First-principles data

extra Sn atom in hydrogenated amorphous silicon carbide (SiC:H) with 42% H, net charge 0, mean of the cells; r²SCAN+rVV10 on r²SCAN geometries (remark: not checked against measurements; the glass is a bond-switching model; a lower path may be missing); barrier to migrate 10 Å from its lowest site: 2.74 eV
interstitial Mg in amorphous HfO2, net charge +2, mean of the cells; HSE06 on r²SCAN geometries (remark: not checked against measurements; a learned potential made the glass; a lower path may be missing); barrier to migrate 10 Å from its lowest site: 2.88 eV
interstitial Zn in amorphous Zn2SiO4, net charge +2, mean of the cells; HSE06 on r²SCAN geometries (remark: not checked against measurements; a learned potential made the glass); barrier to migrate 10 Å from its lowest site: 1.96 eV
interstitial Ge in amorphous Ta3N5, net charge +4, mean of the cells; PBEsol on r²SCAN geometries (remark: not checked against measurements; a learned potential made the glass; a lower path may be missing); barrier to migrate 10 Å from its lowest site: 4.15 eV
interstitial Mg in amorphous CaMgSi2O6, net charge +2, mean of the cells; PBEsol on r²SCAN geometries (remark: not checked against measurements; a learned potential made the glass; a lower path may be missing); barrier to migrate 10 Å from its lowest site: 2.09 eV
interstitial Li in amorphous HfSiO4, net charge +1, mean of the cells; DFT (r2SCAN) (remark: not checked against measurements; a learned potential made the glass); barrier to migrate 10 Å from its lowest site: 1.01 eV
single La impurity in phosphosilicate glass at 1 P : 8 Si, net charge +1, mean of the cells; DFT (r2SCAN) (remark: not checked against measurements; the glass is a bond-switching model; a lower path may be missing); barrier to migrate 10 Å from its lowest site: 2.54 eV
interstitial Rh in amorphous LaAlO3, net charge +1, mean of the cells; DFT (r2SCAN) (remark: not checked against measurements; a learned potential made the glass); barrier to migrate 10 Å from its lowest site: 2.82 eV
extra nickel atom in organosilicate glass (SiCOH) in which every Si bears one methyl group, net charge 0, mean of the cells; HSE06 on r²SCAN geometries (remark: not checked against measurements; the glass is a bond-switching model); barrier to migrate 10 Å from its lowest site: 1.28 eV
one additional Ni atom in a low-density amorphous SiO2 network, net charge +1, mean of the cells; HSE06 on r²SCAN geometries (remark: not checked against measurements; the glass is a bond-switching model); barrier to migrate 10 Å from its lowest site: 0.85 eV
rhodium interstitial in amorphous SiBCN with 8% hydrogen, net charge +1, mean of the cells; DD-PBE0 on r²SCAN geometries (remark: not checked against measurements; the glass is a bond-switching model; the guest binds to a flaw of the glass in some cells; charge or spin leaves the guest in some cells; a saddle is unconfirmed); barrier to migrate 10 Å from its lowest site: 3.25 eV
interstitial W in amorphous Ta3N5, net charge +6, mean of the cells; r²SCAN+rVV10 on r²SCAN geometries (remark: not checked against measurements; a learned potential made the glass; a saddle is unconfirmed; a lower path may be missing; the glass settles at the lowest site, which raises the barrier); barrier to migrate 10 Å from its lowest site: 8.35 eV
one Tl atom dissolved in the fluorosilicate dielectric (SiOF) with 7% F, net charge +1, mean of the cells; DFT (r2SCAN) (remark: not checked against measurements; the glass is a bond-switching model); barrier to migrate 10 Å from its lowest site: 1.14 eV
an extra Rh atom in amorphous Nb2O5, charge 0, mean over cells; HSE06 on r²SCAN geometries (remark: not checked against measurements; a learned potential made the glass); barrier to migrate 10 Å from its lowest site: 1.28 eV
an extra Rh atom in hydrogenated amorphous silicon nitride (SiN:H) with 20% H, charge 0, mean over cells; r²SCAN+rVV10 on r²SCAN geometries (remark: not checked against measurements; the glass is a bond-switching model; a lower path may be missing; the guest binds to a flaw of the glass in some cells); barrier to migrate 10 Å from its lowest site: 2.09 eV
added rhodium atom in amorphous SiO2 of normal density made by bond switching, net charge 0, mean of the cells; DD-PBE0 on r²SCAN geometries (remark: not checked against measurements; the glass is a bond-switching model); barrier to migrate 10 Å from its lowest site: 1.00 eV